Computed values

Q: What does r²SCAN give for rhombohedral Al<sub>2</sub>Mo<sub>3</sub>V<sub>3</sub> (R32)?
A: The cell volume per atom is 14 Å³/atom.

Q: What does r²SCAN give for monoclinic Sn<sub>2</sub>Ag<sub>4</sub>Ba<sub>3</sub> (C2/m)?
A: The cell volume per atom is 32 Å³/atom.